Simulation summary

When monoclinic LaY2Ga3N6 in C2, no. 5 is calculated with DFT (r2SCAN), the formation energy referenced to the P3121 phases of LaGaN2 and YGaN2 is -2.645 meV per atom.